Computed values

HSE06 run on regular O atom (as a self-trapping site) near the interface of amorphous Al2O3 on amorphous InGaZn4O7, at a depth of 5.6 Å in amorphous InGaZn4O7 from interface 1, with 1 In and 2 Zn nearest neighbors (remark: one site in one model; the glass itself may hold the carrier; this method missed its lab check) finished: vertical level above valence band of amorphous InGaZn4O7 (charge +1 to 0) = 0.85 eV, relaxation energy after the vertical transition (charge +1 to 0) = 0.67 eV, mass-weighted displacement ΔQ between the charge states (+1/0) = 2.9 amu^½ Å
HSE06 run on Mg on Hf's site near the interface of amorphous HfO2 on amorphous InGaZn4O7, 0.7 Å into the amorphous HfO2 from interface 1, at a site bonded to 5 O (remark: one site in one model; a metastable level; not converged with the cell's size; this method missed its lab check; includes rebonding) finished: vertical level above valence band of amorphous InGaZn4O7 (charge -1 to -2) = 3.28 eV, relaxation energy after the vertical transition (charge -1 to -2) = 1.76 eV, mass-weighted displacement ΔQ between the charge states (-1/-2) = 16.8 amu^½ Å